Calculated properties

Task: estimate the PBE0-D3(BJ)//ωB97X-D3(BJ) result for the gas-phase protolysis Ta((CH3)3CN)(N(CH3)2)3 + N2H4 → Ta((CH3)3CN)(N(CH3)2)2(NH2NH) + HN(CH3)2 (remark: the same calculation in ωB97M-V missed its lab check on transition metals' reaction enthalpies).
Answer: ΔH_rxn at 298 K -21.9 kJ/mol

Task: estimate the DD-PBE0 on HSE06 geometries result for a tungsten-on-indium substitution complexed with a nitrogen-on-oxygen substitution in GaInO₄Zn (space group P2/m) (Ga and Zn ordered in rows, charge +1, spin 1/2, on the In site with 6 O at a mean 2.19 Å and the O site with 1 Ga and 3 In at a mean 2.15 Å, about Cs symmetry, nucleus: Zn with 4 O at 1.96 to 2.02 Å, 3.64 Å from the atom with the most spin, mean of 2 alike) (remark: sensitive to the k-mesh; the isotropic part lacks core polarization).
Answer: a_iso(⁶⁷Zn) 3.65 MHz and axial hyperfine parameter b(⁶⁷Zn) (where A∥ = a + 2b) 0.26 MHz

Q: What does r2SCAN+rVV10 give for the etch step (*Si)Ge(OH)3 + H2O(g) → *SiH + Ge(OH)4(g) (H2O breaking the last Ge-Si back bond; once the site has reacted with 2 H2O) on (2×1)-reconstructed Si₀.₅Ge₀.₅(100) surface with each dimer atom terminated by one hydrogen atom (reaction site: Ge, initial bonds to O: 1.78, 1.79 and 1.80 Å, to Si: 2.39 Å, bond broken: 2.39 Å, cell area: 1.22 nm²) (remark: its k-points omit Γ, so the gap may be too wide; one random arrangement of the alloy)?
A: The calculated E_gap (thin slab, incl. surface states, before reaction) is 1.82 eV and the calculated transition-state bandgap of the thin slab with surface states is 1.53 eV.

Task: estimate the r2SCAN+rVV10 result for a rearranged form of fluorinated α-Al2O3(1-102), with terminal F and bridging F, after replacing 0.8 O per nm² by 2 F each (1.22 nm² cell) (remark: a rebuilt layer, which a real surface needn't reach).
Answer: mean net atomic charge (Bader) before modification, surface Al that gains 1 added F neighbours 2.60 e, ⟨q_Bader⟩ after modification, surface Al coordinated by 1 added F 2.62 e, average length of intact back bonds to F and O before modification, for surface Al that bonds to 1 added F 1.877 Å and post-modification mean length of intact back-bonds to F and O at surface Al sites with 1 added F 1.907 Å

Task: estimate the PBEsol ΔSCF on r2SCAN+rVV10 geometries result for an N atom (bonded to H, C and Si, and to Cu of the surface) of intact adsorbed SiH2(NHtBu)2 on bare Cu(111) slab (adsorbed at a surface density of 0.67 × 10¹⁴ per cm²) (remark: not checked against measurements).
Answer: core-level N 1s binding-energy shift (relative to N bonded to H, C and Si in gaseous SiH2(NHtBu)2, after adding the adsorbate-free surface's work function) -0.12 eV

Task: estimate the BEEF-vdW on rev-vdW-DF2 geometries result for an ordered monolayer of the thiol C6H6S (R-SH → RS* + H*, R = phenyl, H* on a surface anion) on bare tetragonal SrTiO3(001), TiO2-ended (3.3 molecules per nm², 1 per cell) (remark: this kind of calculation missed its lab check; such changes were mostly too negative).
Answer: coating-induced vacuum level shift without band bending 0.05 eV

Task: estimate the G0W0@ωB97X-D3(BJ)//ωB97X-D3(BJ) result for gaseous Htfac (name: trifluoroacetylacetone (enol)) (remark: not checked against measurements).
Answer: binding energy of occupied level 16, counted from the highest, with levels of like energy grouped 20.5 eV, binding energy of occupied level 17, counted from the highest, with levels of like energy grouped 20.6 eV, binding energy of occupied level 18, counted from the highest, with levels of like energy grouped 22.0 eV, binding energy of occupied level 19, counted from the highest, with levels of like energy grouped 23.8 eV, binding energy of occupied level 20, counted from the highest, with levels of like energy grouped 24.8 eV and binding energy of occupied level 21, counted from the highest, with levels of like energy grouped 25.9 eV

Q: What does r2SCAN ΔSCF on r2SCAN+rVV10 geometries give for a surface N atom (bonded to 5 Ta, and to Ta of the adsorbate; 0.6 Å below the adsorbate-free surface's top heavy atom) beside intact adsorbed TaCl5 on bare, distorted (100) surface of cubic TaN (adsorbed at a surface density of 0.65 × 10¹⁴ per cm²) (remark: its lab check passed, but had no case like this; the thin slab distorts; the surface is metastable, as it has a lower form; the slab is probably too thin, so it may be 0.4 eV off)?
A: The N 1s BE (vs. EF, one-point calibration to experiment) is 398.01 eV, the ΔBE(N 1s) vs. the substrate peak is -0.42 eV, the initial-state contribution to the substrate-referenced nitrogen 1s binding-energy shift is -0.45 eV and the N 1s core-level shift from the substrate line (final-state part only) is 0.03 eV.

Q: What does DFT (r2SCAN) give for Al on In's site next to Mo on In's site in bixbyite In2O3 (space group Ia-3) (in its lowest form at each charge) (remark: not checked against measurements)?
A: The relaxation volume (charge state +3, electron reservoir at the VBM) is -9.6 Å3, the relaxation volume (charge state +3, electron reservoir at the CBM) is 6.6 Å3, the lowest (most negative or least positive) strain derivative of the formation energy among defect orientations, (001) biaxial tension, charge state +3, Fermi level at the valence band maximum is 93 meV/%, the biaxial strain coefficient of the defect formation energy ((001) plane, tensile positive), highest value over all orientations, charge state +3, Fermi energy at the valence-band edge is 116 meV/%, the dE_f/dε for uniaxial stress ∥ [110] (ε > 0 in tension, q = +3, EF = E_VBM, min. over orientations) is 13 meV/% and the maximum strain derivative of the defect formation energy over orientations, uniaxial tension along [110], charge state +3, Fermi level at the VBM is 66 meV/%.

Task: estimate the RPBE//rev-vdW-DF2 result for the reaction Ru(chd)(CO)3(g) + 1/3 O3(g) → Ru(s) + C6H6(g) + 3 CO(g) + H2O(g) (chd: 1,3-cyclohexadiene) (remark: this method missed its lab check, putting depositions too far uphill).
Answer: reaction energy (electronic) -0.69 eV, ΔG_rxn (200 °C, each gas at 1 bar) -3.42 eV, ΔG_rxn (300 °C, each gas at 1 bar) -3.94 eV and ΔG_rxn (400 °C, each gas at 1 bar) -4.46 eV

Q: What does optB88-vdW//rev-vdW-DF2 give for H scission step AlH₂(N(CH₃)₂)* → AlH(N(CH₃)₂)* + H* on the Al termination of Ni₂Al₃(101̄1) (remark: this method puts whole depositions too far uphill)?
A: The reaction energy at infinite separation of the adsorbed species is 0.13 eV.

Task: estimate the HSE06 ΔSCF on r2SCAN+rVV10 geometries result for a C atom (bonded to 3 H and Si, and to Al of the surface) of intact adsorbed SiMe3(NMe2) on AlN (0001) face with adsorbed fluorine (F/top-layer Al atomic ratio = 0.75) (adsorbed at a surface density of 1.00 × 10¹⁴ per cm²) (remark: its lab check passed, but had no case like this; the slab has an unscreened polarization field; the slab's own field lowers the top's lines by roughly 0.55 eV against the substrate's; a bond of the surface opens).
Answer: C 1s BE (vs. E_vac of the adsorbate-free surface, one-point calibration to experiment) 290.44 eV